DFT results

| Crystal | Method | Remark | ΔE_seg (reference: most stable solute site in bulk Ru, negative = segregation favored) [eV] |
|---|---|---|---|
| grain-boundary diffusion of Mg along the (10-12)[1-210] symmetric tilt boundary of hcp Ru | PBEsol | the same calculation in r2SCAN missed its lab check | -0.62 |